Compound & System & Method & Remark & Average Mg–ligand bond length [angstrom] & ECoN(Mg) & Average Ti–ligand bond length [angstrom] & ECoN(Ti) & Average W–ligand bond length [angstrom] & ECoN(W) \\
\hline
TiO2 (α-PbO2 prototype, 8 f.u.) with 1 Mg-for-Ti and 1 W-for-Ti substitutions & lowest arrangement found, stress-free, space group C2 & r²SCAN+rVV10 & not checked against measurements; the α-PbO2-type cell's phonons weren't tested & 2.058 & 5.8 & 1.937 & 5.4 & 1.901 & 5.7 \\